Simulation summary

HSE06 on r2SCAN+rVV10 geometries predicts that the polar Pca2₁ phase of Hf0.5Zr0.5O2 with 18.8 cat.% Ge (stress-free, one quasi-random Hf13Zr13Ge6O64 cell, uniform polarization reversal through the tetragonal structure) (remark: not checked against measurements; the polar phase is strongly distorted; the tetragonal structure is distorted; the reversed state isn't stable) has a barrier to reach the tetragonal phase of 8.9 meV per formula unit.
rev-vdW-DF2 predicts that the reaction W(CH3NCH2)(N(CH3)2)* → W(N(CH3)2)* + CH3NCH2* on W(110) (remark: this method missed its lab check) has an activation barrier from the adsorbed reactant of 1.16 eV.
HSE06 on r2SCAN+rVV10 geometries predicts that In-substituted AlN (layered hexagonal, no buckling allowed, 25 cation% In in total, packed plane by plane into adjoining basal planes) (stress-free, Al36In12N48 cell) (remark: this method missed its lab check) has a calculated band gap (counting any defect levels) of 3.53 eV.
rev-vdW-DF2 predicts that SiFI3 adsorbed on Ni/Si-terminated NiSi(111) (remark: this method missed its lab check) has an adsorption energy (negative if bound) of -0.73 eV and a formation energy (against HF(g), SiH4(g), HI(g) and H2(g)) of -3.89 eV.
optB88-vdW//rev-vdW-DF2 gives the reaction Al(N(CH3)2)3Cl* → Al(N(CH3)2)2Cl* + N(CH3)2* on Al-terminated γ-TiAl(110) (remark: this method puts whole depositions too far uphill) a reaction energy (each species adsorbed separately) of -0.46 eV.
HSE06-D3(BJ)//r2SCAN+rVV10 predicts that the reaction Hf* + 4 F* + PEt3(g) → Hf vacancy + HfF4(PEt3)(g) at a top Hf atom (originally bonded to 6 F) on HfF4 (100) (1.52 nm² cell) (remark: not checked against measurements) has an overall reaction energy per atom removed of 2.18 eV.
a collision-limit estimate on ωB97M(2)//PBE0-D3(BJ) gives the gas-phase reaction BMe2(NC4H8) → BMe2 + NC4H8 (NC4H8: pyrrolidino) (remark: not checked against measurements) a log10 of an upper bound on the high-pressure rate constant in s⁻¹ (200 °C) of -37.7, a log10 of an upper bound on the high-pressure rate constant in s⁻¹ (300 °C) of -27.5 and a log10 of an upper bound on the high-pressure rate constant in s⁻¹ (400 °C) of -20.4.
PBE0-D3(BJ)/SMD//B3LYP-D4 with 12 explicit outer waters predicts that the reaction [Mn(H2O)6]²⁺ + C4H4O6²⁻ ⇌ [Mn(C4H4O6)(H2O)3] + 3 H2O in aqueous solution (ligand, in any protonation state: L-tartrate) (remark: the same calculation in ωB97M-V/SMD missed its lab check; the method's mean absolute error on like measurements is 2.2 log units) has a log10 of the binding constant at 25 °C of 3.9.
ωB97M(2)//PBE0-D3(BJ) predicts that the gas-phase reaction Al(C2H5)2(CH3O) → Al(C2H5)(CH3O)(CH2) + CH3 (remark: not checked against measurements) has a reaction enthalpy at 298 K of 349.4 kJ/mol.
LAK on r2SCAN geometries gives an O atom (bonded to 1 In and 2 Ga; 2.99 Å from the defect) at interstitial H (charge -1; as a hydroxyl; nearest metals In at 2.6 Å, In at 2.8 Å, In at 2.9 Å, Ga at 3.0 Å and In at 3.1 Å) in a-InGaZnO (In:Ga:Zn = 2:2:1) (remark: such values missed their lab check; a learned potential made the glass; the structure isn't a minimum in HSE06; metals trap two of the electrons, and in HSE06 such forms are almost never as stable as charge +1; includes a lasting rearrangement of the glass) a quadrupole coupling C_Q of ¹⁷O of 4.94 MHz.
HSE06 hybrid DFT predicts that layer-ordered wurtzite ZnO with Mg on 25% of cation sites, filling one basal plane after the next adjacent one (stress-free, Zn36Mg12O48 cell) (remark: not checked against measurements) has a longitudinal sound speed along c at open circuit of 6.75 km/s.
ωB97X-D3(BJ) predicts that the exchange reaction SnCl4(g) + AlH3(g) → SnHCl3(g) + AlH2Cl(g) has a Sn-Cl distance (reacting bond in the first reactant) of 2.28 Å, a Sn-Cl Mayer bond order (reacting bond in the first reactant) of 1.04, a Hirshfeld charge on the Sn in the first reactant of 0.56 e, a Al-H distance (reacting bond in the second reactant) of 1.59 Å, a Al-H Mayer bond order (reacting bond in the second reactant) of 0.95 and a Hirshfeld charge on the Al in the second reactant of 0.49 e.
r2SCAN on HSE06 geometries gives a substitutional B impurity at the Al site in wurtzite aluminum nitride in P63mc (charge +1, spin 1/2, about Cs symmetry, nucleus: N with 1 B at 1.53 Å and 3 Al at 1.96 to 1.98 Å, 3.21 Å from the atom with the most spin, mean of 2 alike) a quadrupole coupling eQVzz/h of ¹⁴N of -1.30 MHz and a net spin on the atom (in its Voronoi cell) of 0.017 electrons.
PBEsol + dilute-defect thermodynamics with r2SCAN vibrations predicts that a Pt-site vacancy in Pt2Al3 in P-3m1 (remark: the same calculation in r2SCAN missed its lab check on diffusion in compounds) has a log10 of the equilibrium concentration per lattice site at 400 °C (stoichiometric crystal) of -10.9, a log10 of the equilibrium concentration per lattice site at 400 °C (0.2 at.% excess Al) of -5.3 and a log10 of the equilibrium concentration per lattice site at 400 °C (0.2 at.% excess Pt) of -17.2.
r2SCAN+rVV10 predicts that the 180° domain wall on (31-40) in wurtzite ZnSe (an IDB* with a kink every 3½ cells, whose step moves those kinks, at +3% biaxial strain across the polar axis) (remark: not checked against measurements; small changes of the gap are unreliable) has a calculated band gap (of a single domain, on the supercell's k-mesh) of 1.72 eV, a calculated band gap (with the walls, on the supercell's k-mesh) of 1.71 eV, a valence band edge relative to a single domain's of 0.03 eV and a conduction band edge relative to a single domain's of 0.01 eV.
LAK ΔSCF on r2SCAN geometries predicts that a Zn atom (neighbours O at 1.93, 2.00 and 2.04 Å; H at 1.67 Å; nearest metal Zn at 2.66 Å; 1.67 Å from the defect) at an O vacancy holding one H (charge +1; as H on metal; the missing O was bonded to 2 In and 2 Zn; nearest metals Zn at 1.9 Å, In at 2.1 Å, In at 2.9 Å, Zn at 3.1 Å and Ga at 3.1 Å) in amorphous In-Ga-Zn oxide (In:Ga:Zn = 3:1:2) (remark: not checked against measurements; a learned potential made the glass; without the cell's charged background, about 0.2 eV higher per unit of positive charge) has a core-level Zn 2p binding-energy shift (relative to its element's mean in the defect-free film) of 0.18 eV.
B3LYP-D4/C-PCM gives the third transition state in the aqueous cleavage of the Si-Ge bond of Si(GeH3)F2-GeH3 (a cluster model of SiGe) by water (3 further explicit waters, in pure water, associative path; at this point: 2 H transfers) a Si-Ge distance (bond to the leaving group) of 4.298 Å and a magnitude of the imaginary frequency of 720 cm-1.
rev-vdW-DF2 with HSE06 band edges gives S on Se's site in monoclinic As2Se3 in P21/c (on the 4e site with 2 As neighbours at a mean 2.41 Å, with the pure elements as reservoirs) (remark: not checked against measurements) a formation energy with Fermi level in mid gap of -0.10 eV and a most stable charge with Fermi level in mid gap of 0.00 e.
optB88-vdW//rev-vdW-DF2 gives surface-bound SiF on the Si-terminated (112) plane of tetragonal-phase WSi2 (1.24 nm² cell) (remark: not checked against measurements; lies above a mixture of thinner and denser layers in rev-vdW-DF2; may be far too high, as forms that rebuild the surface were set aside) a mean formation energy per adsorbate (6.4 per nm², against HF(g), SiH4(g) and H2(g)) of -1.33 eV.
r2SCAN+rVV10//PBE0-D3(BJ) predicts that the gas-phase reaction Al(CH3)F2 → AlF + CH3F (remark: not checked against measurements) has a reaction enthalpy at 298 K of 357.7 kJ/mol.
B2GP-PLYP-D3(BJ)//ωB97X-D3(BJ) predicts that the gas-phase dissociative electron attachment e⁻ + Ti(NH2)2(NMe2) → Ti(NH2)2 + NMe2⁻ (remark: not checked against measurements) has a thermochemical threshold energy at 0 K of 3.20 eV.
HSE06 hybrid DFT predicts that a substitutional W impurity at the Al site in corundum (aluminum oxide) (in its lowest form at each charge) (remark: the supercell may bias an open shell's anisotropy; not checked against measurements) has a change in formation energy at a hydrostatic volume change of -1.5% (charge +2, Fermi level at the valence band top) of 230 meV, a change in formation energy at a hydrostatic volume change of +1.5% (charge +2, Fermi level at the valence band top) of -222 meV, a change in formation energy at -2% biaxial strain in the (001) plane (charge +2, Fermi level at the valence band top) of 576 meV, a change in formation energy at +2% biaxial strain in the (001) plane (charge +2, Fermi level at the valence band top) of -131 meV, a change in formation energy at -1% strain under uniaxial stress along [100] in the most favourable orientation (charge +2, Fermi level at the valence band top) of 76 meV and a change in formation energy at +1% strain under uniaxial stress along [100] in the most favourable orientation (charge +2, Fermi level at the valence band top) of -43 meV.
HSE06 hybrid DFT predicts that F at an interstitial site in monoclinic hafnia (net spin 1 μB at charge 0 and 0 μB at charge -1, in a metastable form at charge -1) (remark: the host also self-traps holes; from an extrapolated curve; such barriers missed their lab check, and real ones can be far lower) has a classical capture barrier from the configuration-coordinate curves (hole capture at charge -1) of 0.01 eV.
PBE0-D3(BJ)/SMD//B3LYP-D4 gives H3PO4-mediated Sc–N bond scission in the ScN model cluster Sc(OH)2(H2O)-NHSc(OH)2(H2O) in water (3 further explicit waters, etchant at 1 mol/L, a path on which the metal first binds the new group) (remark: this method missed its lab check; no saddle was found, so a constrained structure stands in for it; includes the metal's uptake of water; the metal may hold too few waters; forms with a further bridge, which can be much lower, were left out) a Gibbs energy of the third transition state relative to the separated reactants (Sc-N breaks, 25 °C) of -79.7 kJ/mol.
ωB97M-V//ωB97X-D3(BJ) gives gas-phase fragmentation of the Al(CF3)2⁻ anion to Al(CF3)⁻ and neutral CF3 (remark: not checked against measurements) a dissociation energy at 0 K of 3.71 eV.
DFT (PBEsol) gives SrPt2As2 in P4/nmm (r2SCAN structure) a mean Fermi velocity of 5.21 ×10⁵ m/s.
HSE06 hybrid DFT gives regular O site near the interface between amorphous In3GaZn2O8 and amorphous Al2O3 on top of it (0.4 Å into the amorphous Al2O3 from interface 2, total charge +1, reaction: O-H → H on another O, sought towards the channel's middle) (remark: one path at one site in one model; not checked against measurements) a forward barrier of 0.59 eV, a reverse barrier of 1.11 eV and a reaction energy (final less initial state) of -0.52 eV.
HSE06-D3(BJ)//r2SCAN+rVV10 predicts that the reaction PH2(tBu) → PH(tBu)* + H* (opening one of the surface's Si-Si bonds; PH2(tBu) = (tert-butyl)phosphine) on silicon (100) surface, 2×1 dimer reconstruction, with one chlorine atom on each dimer atom (1.18 nm² cell) (remark: r2SCAN+rVV10 missed its lab check on barriers) has an activation barrier (from the adsorbed state) of 1.34 eV and a transition-state energy (relative to the separated reactants) of 1.02 eV.
PBE0-D3(BJ)/SMD//B3LYP-D4 with no outer waters gives the aqueous conversion of [Sb(C2O4)(OH)(H2O)] (distorted seesaw, singlet, ligand bound by 2 carboxyl O) to [Sb(C2O4)(OH)(H2O)2] (square pyramidal, singlet, ligand bound by 2 carboxyl O) (balanced by liquid water; ligand, in any protonation state: oxalate) (remark: not checked against measurements) a standard Gibbs energy change at 25 °C of 5.8 kJ/mol.
RPBE on rescaled r2SCAN geometries gives H trapped at a vacancy of Au in AuAl2 in Fm-3m (remark: not checked against measurements) a log10 of the vacancies per host atom needed to trap half of the H (100 °C) of -12.6, a log10 of the vacancies per host atom needed to trap half of the H (400 °C) of -7.1 and a log10 of the vacancies per host atom needed to trap half of the H (800 °C) of -4.6.
scalar-relativistic LDA predicts that a two-atom system of uncharged Y and Ru in free space (lowest electronic state found, relative to the separate atoms) (remark: not checked against measurements) has an interaction energy (0.3 Å apart) of 10285.2 eV, an interaction energy (0.35 Å apart) of 6964.2 eV, an interaction energy (0.4 Å apart) of 4953.8 eV, an interaction energy (0.45 Å apart) of 3479.3 eV, an interaction energy (0.5 Å apart) of 2494.8 eV and an interaction energy (0.6 Å apart) of 1393.5 eV.
r2SCAN-D4//ωB97X-D3(BJ) gives the gas-phase dissociative electron attachment e⁻ + HfCl3(acac) → HfCl2(acac)⁻ + Cl (acac: acetylacetonato) (remark: not checked against measurements; a ground state's spin is unsure) a thermochemical threshold energy at 0 K of 3.41 eV.